Formula, Space group, System, Theory, Remark, Result
Nb2V5BeSiB4, P4/mcc, (001) surface, DFT-r2SCAN, -, electron work function 4.7 eV
AlIrMn3 (0 1 2) surface, "P212121, #19", -, DFT-r2SCAN, -, surface energy γ 2.0 J/m^2
SbSe2, "C2/m, #12", -, r2SCAN+rVV10, -, ρ 5.57 g cm⁻³; E_coh per atom 2.94 eV atom⁻¹
Co3C, "Pnma, #62", -, "r2SCAN with spin-orbit coupling, self-consistent", -, self-consistent r2SCAN magnetocrystalline anisotropy constant K 0.60 MJ/m³; magnetocrystalline anisotropy energy per magnetic site in r2SCAN with self-consistent spin-orbit coupling 0.045 meV
ErEuCe3N5, "C2/m, #12", -, DFT-r2SCAN, 4f moments left out, maximum local magnetic moment 6.50 μB; magnitude of the spin polarisation of the Fermi-level density of states 82 %; ferromagnetic stabilization energy relative to the lowest competing magnetic order 6 meV per magnetic atom
CuSrAsF7, "P21/c, #14", -, DFT-r2SCAN, -, ρ 3.79 g cm⁻³; ΔE vs. competing phases 28 meV/atom; E_coh per atom 4.18 eV atom⁻¹
Bi4RhScBa3, "P-4m2, #115", -, DFT-r2SCAN, -, volume per atom 36 Å3/atom
ordered Sr0.6Ca0.4O, "P4/nmm, #129", -, DFT-r2SCAN, -, ρ 4.42 g cm⁻³; ΔE vs. competing phases 28 meV/atom; E_coh per atom 5.42 eV atom⁻¹
LiBe4H21B4, "I4, #79", -, DFT-r2SCAN, -, net magnetic moment μ 0.0 μB/atom
Mn2CuO3, "C2/m, #12", -, r2SCAN+U, -, volume per atom 12 Å3/atom
GeC, "P-3, #147", -, r2SCAN+rVV10, -, volume per atom 17 Å3/atom
AlGa3Sc2FeCu5O13, "P3m1, #156", -, r2SCAN+U, -, ρ 5.30 g cm⁻³; ΔE vs. competing phases 78 meV/atom
ZnInHfN3, P63mc, -, DFT-r2SCAN, -, ρ 8.42 g cm⁻³; ΔE vs. competing phases 60 meV/atom; E_coh per atom 4.86 eV atom⁻¹
Mo3NiLi2N6, "P63/mcm, #193", -, DFT-r2SCAN, -, volume per atom 9 Å3/atom
SnHfCo2O6, "Ibca, #73", -, r2SCAN+U+rVV10, -, calculated bandgap 2.4 eV
BiGeNbSe6, "P-1, #2", -, r2SCAN+rVV10, -, ρ 6.01 g cm⁻³; ΔE vs. competing phases 36 meV/atom; E_coh per atom 3.82 eV atom⁻¹